First-principles data

Formula  Space group  System  Theory  Remark  Hole effective mass mh* harmonically averaged over directions [mₑ]
orthorhombic ordered Sn0.75Si0.25O2  Cmmm, no. 65  biaxially strained by +3% in the (100) plane  PBE+D3(BJ)  doubtful: the gap is so narrow that the bands may be inverted  1.864